Calculated properties

crystal & space group & case & functional & remark & formation energy per atom [eV/atom] & experimental value \\
\hline
AlAsSiS & P3m1 & - & r2SCAN+D3(BJ) & - & -0.58 & - \\
MnRu & Imma & - & PET-OMat-S (machine-learned potential) & - & 0.10 & - \\
Bi2SnTeSe4 & P1 & - & LDA & doubtful: it includes the strain energy of another functional's geometry & -0.12 & - \\
VPt$_2$SSe$_5$ & P3m1 & - & rev-vdW-DF2 & - & -0.49 & - \\
CO2 & Pa-3 & - & HSE06 & doubtful: it includes the strain energy of another functional's geometry & -1.33 & - \\
SnTiSe4 & P-42c & - & r2SCAN & - & -0.69 & - \\
BaV$_2$SnO$_6$ & P4/mmm & - & PBEsol & doubtful & -2.38 & - \\
BiBr$_2$I & P6$_3$/mmc & - & r2SCAN & - & -0.28 & - \\
KAg$_3$HgC$_6$N$_6$ & P312 & - & r2SCAN & doubtful: it relaxed to a cell whose proportions differ from the given one's by over 8% & 0.29 & - \\
Bi$_2$Te$_3$O$_{10}$ & C2/c & - & r2SCAN & - & -1.17 & - \\
HfS$_5$ & Cmcm & - & MACE-MPA-0+D3(BJ) (machine-learned potential) & - & -0.80 & - \\
IrAgCuAl$_5$ & P3m1 & - & r2SCAN & - & -0.34 & - \\
Cs$_3$H$_2$F & Cmcm & - & SevenNet-0 (machine-learned potential) & - & -0.98 & - \\
V2Ru & P-3m1 & - & HSE06 & doubtful: it includes the strain energy of another functional's geometry & -0.36 & - \\
Sr$_2$MnNbO$_6$ & Fm$\bar{3}$m & started as Fm-3m & LAK & doubtful: it includes the strain energy of another functional's geometry & -2.95 & - \\
BaCdBiF & P4/nmm & - & PBEsol & - & -1.74 & - \\
TaW$_3$NiSi$_7$ & Pmm2 & - & PBEsol & - & 0.04 & - \\
SnGaCl5 & Immm & - & optB88-vdW & doubtful: it includes the strain energy of another functional's geometry & -1.27 & - \\
InAl$_3$As$_2$P$_2$ & Pm & - & LDA & doubtful: it includes the strain energy of another functional's geometry & -0.44 & - \\
Mg$_2$VO$_3$ & P$\bar{3}$m1 & - & PBEsol & - & -2.38 & - \\
W$_3$Ta$_2$NbAl$_2$ & Pm & - & rSCAN & doubtful: it includes the strain energy of another functional's geometry & -0.13 & - \\
RuCoPbO$_6$ & P$\bar{3}$1c & - & r2SCAN & - & -1.14 & - \\
HgS & P63/mmc & - & r2SCAN & - & -0.11 & HgS (α (cinnabar), P3121): formation enthalpy -58.2 kJ/mol (298 K) \\
GeIBr2 & C2/m & - & PET-OMAD-S+D3(BJ) (machine-learned potential) & - & -0.73 & - \\